GeI<sub>2</sub>/GeH van der Waals heterostructure by r2SCAN+rVV10 => adhesion energy 7.44 meV/Å², d<sub>interlayer</sub> 2.88 angstrom, dipole-induced potential step at the interface -0.0376 eV
MoSTe on HfS2 by r2SCAN+rVV10 with HSE06 band edges (remark: unreliable, as it has next to no gap; this method failed a lab check: barrier for holes) => band offset VBM(bottom layer) − VBM(top layer) -1.68 eV
Ga<sub>0.5625</sub>In<sub>0.4375</sub>As/In<sub>0.4375</sub>Al<sub>0.5</sub>Ga<sub>0.0625</sub>As heterostructure grown on InP(001) by HSE06 + spin-orbit coupling => band offset CBM(second layer) − CBM(first layer) 0.488 eV, band offset VBM(first layer) − VBM(second layer) 0.280 eV, calculated band gap of the first layer 0.627 eV, calculated band gap of the second layer 1.40 eV
cubic GaAs(100) covered by cubic PtP<sub>2</sub>(100) by r2SCAN+rVV10 => shortest nearest-neighbour distance across the interface 2.35 angstrom, interfacial dipole shift 0.286 eV
O1 Y1 (Fm-3m) by r²SCAN => atomic volume 13.8 Å^3/atom
HfS<sub>2</sub>/BiI<sub>3</sub> van der Waals heterostructure by r2SCAN+rVV10 => adhesion energy 10.8 meV/Å², d<sub>interlayer</sub> 3.55 angstrom, dipole-induced potential step at the interface 0.0666 eV
tetragonal Ta<sub>3</sub>B<sub>2</sub>(111) covered by orthorhombic Cr<sub>3</sub>C<sub>2</sub>(001) by r2SCAN+rVV10 => W<sub>sep</sub> 5.22 J/m2, shortest nearest-neighbour distance across the interface 2.14 angstrom, contact potential difference Φ(film) − Φ(substrate) 0.339 eV
tetragonal MnF<sub>2</sub>(100)/tetragonal Zr<sub>3</sub>GeO<sub>8</sub>(001) by r2SCAN+rVV10 with HSE06 band edges => band offset VBM(film) − VBM(substrate) 2.04 eV, band offset CBM(film) − CBM(substrate) 1.14 eV
monoclinic As<sub>2</sub>Se<sub>3</sub>(010)/cubic InP(110) by r2SCAN+rVV10 with HSE06 band edges => band offset VBM(film) − VBM(substrate) -0.303 eV, band offset CBM(film) − CBM(substrate) 0.280 eV
chalcopyrite ZnGeAs<sub>2</sub> by HSE06 with spin-orbit coupling where it matters, over all directions => CBM effective mass 0.06 m₀
Pm-3m ScAl3(100) on P42/nmc HfO2(001) by r2SCAN+rVV10 (remark: this method failed a lab check: work of separation) => W<sub>sep</sub> 1.41 J/m2
ordered Ta<sub>0.75</sub>Nb<sub>0.25</sub> (P4/mmm) by r2SCAN+rVV10 => net spin moment 0.00 Bohr magnetons per atom